transition-state theory with Eckart tunneling on r2SCAN-D4//ωB97X-D3(BJ) run on protolytic elimination of C2H6 from Al(C2H5)I2 + HI to form AlI3 in the gas phase (remark: the same calculation in ωB97M-V missed its lab check on rates) finished: log10 k at 100 °C (high-pressure limit, k in cm³ molecule⁻¹ s⁻¹) = -14.3, log10 k at 200 °C (high-pressure limit, k in cm³ molecule⁻¹ s⁻¹) = -14.2, log10 k at 300 °C (high-pressure limit, k in cm³ molecule⁻¹ s⁻¹) = -14.2, log10 k at 400 °C (high-pressure limit, k in cm³ molecule⁻¹ s⁻¹) = -14.1
transition-state theory with Eckart tunneling on PW6B95-D3(BJ)//ωB97X-D3(BJ) run on protolytic elimination of HCl from SiCl2(OH)2 + H2O to form SiCl(OH)3 in the gas phase (remark: the same calculation in ωB97M-V missed its lab check on rates; part of the path wasn't followed, so the barrier may be higher) finished: log10 k at 100 °C (high-pressure limit, k in cm³ molecule⁻¹ s⁻¹) = -21.9, log10 k at 200 °C (high-pressure limit, k in cm³ molecule⁻¹ s⁻¹) = -20.3, log10 k at 300 °C (high-pressure limit, k in cm³ molecule⁻¹ s⁻¹) = -19.3, log10 k at 400 °C (high-pressure limit, k in cm³ molecule⁻¹ s⁻¹) = -18.5
transition-state theory with Eckart tunneling on ωB97M-V//ωB97X-D3(BJ) (ωB97X-V for some structures) run on gas-phase protolysis Ru(acac)2(CO)2 + HI → Ru(acac)I(CO)2 + Hacac, Hacac: acetylacetone (enol), acac: acetylacetonate (remark: this method missed its lab check on rates) finished: log10 k at 100 °C (high-pressure limit, k in cm³ molecule⁻¹ s⁻¹) = -21.0, log10 k at 200 °C (high-pressure limit, k in cm³ molecule⁻¹ s⁻¹) = -19.4, log10 k at 300 °C (high-pressure limit, k in cm³ molecule⁻¹ s⁻¹) = -18.4, log10 k at 400 °C (high-pressure limit, k in cm³ molecule⁻¹ s⁻¹) = -17.6
transition-state theory with Eckart tunneling on r2SCAN-D4//ωB97X-D3(BJ) run on protolytic elimination of HCl from SiCl2(OCH3)2 + CH3OH to form SiCl(OCH3)3 in the gas phase (remark: the same calculation in ωB97M-V missed its lab check on rates; part of the path wasn't followed, so the barrier may be higher) finished: log10 k at 100 °C (high-pressure limit, k in cm³ molecule⁻¹ s⁻¹) = -23.3, log10 k at 200 °C (high-pressure limit, k in cm³ molecule⁻¹ s⁻¹) = -21.5, log10 k at 300 °C (high-pressure limit, k in cm³ molecule⁻¹ s⁻¹) = -20.3, log10 k at 400 °C (high-pressure limit, k in cm³ molecule⁻¹ s⁻¹) = -19.4